Calculated properties

B3 aluminum arsenide, Ni dopant on an Al site, charge state 0, 3 unpaired spins, defect concentration 1e20 cm⁻³ by HSE06 (partly with r2SCAN force constants) + T-matrix and Boltzmann transport (remark: the same calculation in r2SCAN missed its lab check; leaves out scattering by the defect's spin or reorientation) -> average phonon-defect scattering rate at 0.5 THz 0.014 ns⁻¹, average phonon-defect scattering rate at 1 THz 0.24 ns⁻¹, average phonon-defect scattering rate at 1.5 THz 1.7 ns⁻¹, average phonon-defect scattering rate at 2 THz 28 ns⁻¹, average phonon-defect scattering rate at 3 THz 53 ns⁻¹, average phonon-defect scattering rate at 4 THz 47 ns⁻¹
amorphous In-Ga-O with In:Ga = 1:1, O atom (neighbours Ga at 1.96 Å (which has 5 O), In at 2.15 Å (5 O), In at 2.21 Å (4 O), In at 2.31 Å (6 O); 2.65 Å from the defect) at an O vacancy holding one H (charge +1; as H on metal; the missing O was bonded to 2 In and 1 Ga; nearest metals Ga at 1.7 Å, In at 2.2 Å, In at 2.3 Å, In at 3.6 Å and In at 3.7 Å) by DFT-r2SCAN (remark: such values missed their lab check; a learned potential made the glass) -> electric quadrupole coupling constant C_Q of the O-17 nucleus -2.63 MHz, EFG asymmetry parameter η 0.80
atomic F on the Si-terminated hexagonal MoSi2(10-11) surface, weakest-bound of 7 F_ads per cell (9.8 nm⁻²), lowest-energy site, the rest coadsorbed by rev-vdW-DF2 (remark: metastable, as a structure with a displaced host atom lies lower) -> frequency ν of the softest of the three localized F modes with the host held fixed 98 cm^-1, median of the three fluorine vibration frequencies in the rigid-lattice approximation 151 cm^-1, vibrational wavenumber of F in the frozen host (highest of its three modes) 595 cm^-1
bare wurtzite ZnO(10-10), band of the Zn-O stretch of O bonded to Hf and three Zn (mixed with the motion of the slab's own bonds; one mode per cell) at the reacting site after the step HfCl4 → HfCl3* + Cl*, 1.3 nm² cell by r2SCAN+rVV10 (remark: the product may have lower forms) -> bond length averaged over the stretching bonds 2.080 Å, Cartesian interatomic force constant along the bond 1.5 eV/Å²
aqueous Si-C hydrolysis of low-k OSG (cluster model SiF3-CH3), 6 additional explicit water molecules, pure water, associative mechanism by ωB97M-V/C-PCM//B3LYP-D4 (remark: this method missed its lab check; in ωB97M-V/SMD it lies below a neighboring minimum, so is no barrier from that side) -> Gibbs free energy change from the isolated reactants to the second transition state (involving 2 H transfers) at 25 °C 38.7 kJ/mol
phosphorus in Cmce, No. 64, black phosphorus structure, a < c < b by rev-vdW-DF2 -> cell length a 3.330 Å, unit cell dimension b 10.510 Å, c 4.356 Å
O interstitial at the SiO2/Si0.75Ge0.25(001) interface (Si0.75Ge0.25 strained to Si), 3.7 Å into amorphous SiO2 from interface 2, bonded to 1 O + 1 Si at charge 0 and to 2 Si at charge -2 by DFT-HSE06 (remark: one site in one model; the defect moves or rebonds away from this site; its depth differs with its charge; this method missed its lab check; includes rebonding) -> offset ΔQ of the potential energy minima in the configuration coordinate diagram, -1/-2 9.2 amu^½ Å
Pd in place of one Ir atom 4.4 Å below the Al/Ir-terminated IrAl(110) surface by RPBE on rescaled rev-vdW-DF2 geometries (remark: the same calculation in rev-vdW-DF2 missed its lab check on pure metals) -> formation energy of substitutional Pd on the Ir site (referenced to the elemental solids) 0.41 eV
amorphous In-Ga-Zn oxide (In:Ga:Zn = 1:1:4), O atom (bonded to 1 Ga and 2 Zn; 3.12 Å from the defect) at an O vacancy (charge 0; the missing O was bonded to 4 Zn; nearest metals Zn at 1.6 Å, Zn at 1.7 Å, Zn at 1.8 Å, Zn at 1.8 Å and Ga at 3.5 Å) by HSE06 on r2SCAN geometries (remark: such values missed their lab check; a learned potential made the glass) -> electric quadrupole coupling constant C_Q of the O-17 nucleus 3.09 MHz
4H-silicon carbide, interstitial Ni, 4H stacking, charge +1, 1 unpaired electron, free carriers not scattering phonons, mean over directions by PBEsol (partly with r2SCAN force constants) + T-matrix and Boltzmann transport (remark: the same calculation in r2SCAN missed its lab check on dopants that give free carriers; the defect's scattering is probably a little low; leaves out scattering by the defect's spin or reorientation; rough, as its electronic state depends on the k-points; sensitive to a small gap between the defect's levels) -> defect concentration for a 10% reduction in lattice thermal conductivity at 300 K 1.7e+18 per cm³, defect concentration for a 50% reduction in lattice thermal conductivity at 300 K 4.8e+19 per cm³
zinc blende ZnO with Y on 4.17% of the cation sites and compensating vacancies on 2.08% of the cation sites, stress-free, one quasi-random Zn45Y2O48 cell by HSE06 on r2SCAN+rVV10 geometries (remark: not checked against measurements) -> valence-band maximum relative to that of the wurtzite phase, aligned at the anions -0.05 eV, CBM relative to wurtzite CBM (aligned at the anions) -0.09 eV
amorphous In-Ga-Zn oxide (In:Ga:Zn = 2:3:1), O atom (neighbours Ga at 1.87 Å (which has 4 O), Ga at 1.91 Å (3 O), In at 2.24 Å (6 O); 5.46 Å from the defect) at an O vacancy holding one H (charge 0; as H on metal; the missing O was bonded to 1 In, 2 Ga and 1 Zn; nearest metals Ga at 1.8 Å, Ga at 2.2 Å, In at 2.4 Å, Zn at 2.9 Å and Ga at 3.6 Å) by LAK on r2SCAN geometries (remark: a learned potential made the glass; it may ionize in a larger cell; this form is never the stable one in HSE06) -> local s spin magnetization inside the PAW sphere 0.009 electrons, p-orbital spin population in the atom's PAW sphere 0.042 electrons
amorphous 3:2:1 indium-gallium-zinc oxide, O atom (bonded to 3 In and 1 Ga at 1.87 to 2.29 Å), defect-free quenched configuration #3 by DFT-r2SCAN (remark: such values missed their lab check; a learned potential made the glass) -> electric quadrupole coupling constant C_Q of the O-17 nucleus 2.48 MHz, EFG asymmetry parameter η 0.16
C in Fd-3m, Mg on C's site next to a vacancy of C, charge +1, spin 3/2, about C2h symmetry by DFT-HSE06 (remark: such values missed their lab check; a state with opposed spins is lower; the ground state is unsure; not corrected for spin contamination; values under 150 MHz may be the supercell's) -> axial ZFS DSS from the spin-spin interaction alone -799 MHz, magnitude of the zero-field splitting parameter E (spin-spin contribution only) 70 MHz
cubic gallium phosphide, interstitial Sb, ground-state configuration along the migration path by DFT-PBEsol (remark: a rival form or path lies close; not checked against measurements) -> Ω_rel for q = -1 with EF at the valence-band maximum 34.7 Å^3, defect relaxation volume in charge state -1 at EF = E_CBM 38.1 Å^3
TiSi in Pnma, dissolved Ga, rich limits set by the pure elements or spontaneous vacancies, ignoring other compounds by RPBE on r2SCAN geometries (remark: the same calculation in r2SCAN missed its lab check) -> Q (V_Si mechanism, equilibrium, Ti-rich, from the most stable site) 3.81 eV, equilibrium activation energy for diffusion by the Si vacancy mechanism, relative to its most stable site (Si-rich limit) 5.29 eV
zincblende gallium arsenide, defect pair of an As-site vacancy and a N dopant on an As site, charge +3, Cs symmetry, local vibrational mode: the highest of 3, mainly a stretch of Ga-N by DFT-r2SCAN -> proportion of the vibrational mode's kinetic energy localised on the nitrogen of the defect 0.92, squared amplitude of the normalized mass-weighted eigenvector on a Ga atom 1.97 Å from the defect N 0.07, angle of the mode eigenvector to a ⟨111⟩ axis at the defect's nitrogen atom 20 degrees
bare Mo(110) slab, one impact of a neutral 35 eV Ar atom, snapshot at peak force on a projectile launched straight down at a 0 K slab, toward a spot 0.1 Å from the highest Mo atom, on a line 0.10 Å from a top Mo and 1.47 Å from another Mo 2.1 Å below the top by r2SCAN+rVV10 on r2SCAN geometries (remark: not checked against measurements; one trajectory, not a mean) -> potential energy referenced to the undisturbed surface and a distant projectile 25.73 eV
gaseous InHMeCl, name: chlorohydrido(methyl)indium by binary-encounter-Bethe (BEB) theory on G0W0 levels//ωB97X-D3(BJ) (remark: not checked against measurements) -> energy of the electron-impact ionisation cross-section maximum 71 eV
wurtzite GaN in P63mc, In on Ga's site next to interstitial Be, charge +2, Cs symmetry, local vibrational mode: the 5th highest of 5, in a phonon gap by DFT-r2SCAN (remark: its lab check passed, but had no case like this) -> harm. freq. 464 cm^-1
polar orthorhombic (Pca21) HfO2 with La on 6.25% of the cation sites and compensating vacancies on 1.56% of the O sites, with the dopants filling adjacent cation planes in turn, normal to the polar phase's b axis, stress-free, Hf30La2O63 cell, uniform polarization reversal with oxygen crossing the cation planes, through Pbcm by DFT-PBEsol (remark: the same calculation in r2SCAN+rVV10 missed its lab check; real films switch at far lower fields) -> ideal coercive field from the steepest point of the switching energy profile, forward 19.0 MV/cm, intrinsic coercive field from the maximum slope of the switching path, backward 18.3 MV/cm
Ir(111), with a quarter layer of O in fcc hollows (2×2), band of the skeletal bend at CH bonded to two C and Ru (mixed with the bend of CH bonded to two C and Ru; the 2nd highest in wavenumber of 3 such; one mode per cell) at the reacting site after the step Ru(EtCp)2 → C14H17Ru* + H* (Ru(EtCp)2 dissociates at a C-H bond of an ethyl's CH3), 1.0 nm² cell by DFT-PBEsol (remark: such values missed their lab check in r2SCAN+rVV10; the product may have lower forms) -> harm. freq. 818 cm^-1
ruthenium in P63/mmc, No. 194, ordered alloy formed by replacing 1 out of every 16 Ru atoms with Ir, modeled as electrically neutral Ru15Ir in a P-6m2 cell by DFT-r2SCAN -> average lattice parameter a referred to the host unit cell 2.705 Å, average c-axis length normalized to the host unit cell 4.268 Å
polar Pca2₁ phase of HfO2 with 6.25 cat.% Y and 6.25 cat.% Nb, ε = 0% (biaxial), (001) film, Hf28Y2Nb2O64 SQS supercell, uniform P reversal, oxygen moving across the cation planes via a Pbcm structure by DFT (LDA) (remark: not checked against measurements) -> energy barrier to polarisation reversal, ΔEb 157.4 meV per formula unit, energy offset of the reversed-polarization state from the starting state, without dopant migration 0.7 meV per formula unit, Ps along c (ΔP/2) 67.3 μC/cm2